[harmonic transition-state theory on rev-vdW-DF2] bond-breaking step RhCl(PF3)2* → Rh(PF3)2* + Cl* on aluminum-precovered rhodium (111), 11.4 Al nm⁻², supercell area of 1.57 nm² (remark: this method missed its lab check on clean surfaces' barriers; the surface itself rearranges; counts from the reactant's rearranged layer; the top may be too high, as its layer is in a higher form than the reactant's; the search may have missed a lower arrangement of the layer; may be too fast, as any rise to the separated fragments isn't counted): log10 of the reaction probability per gas-surface collision at 300 °C = 0.0
[harmonic transition-state theory on rev-vdW-DF2] reaction Al(EtCp)(CH3)2* → Al(EtCp)(CH3)* + CH3* on Al-terminated Ni2Al3(10-11) (remark: this method missed its lab check on barriers; the saddle has no imaginary mode on a rigid slab; the saddle is mainly another motion than the bond's breaking; further bonds break past the saddle): log10 of the reaction probability per gas-surface collision at 300 °C = 0.0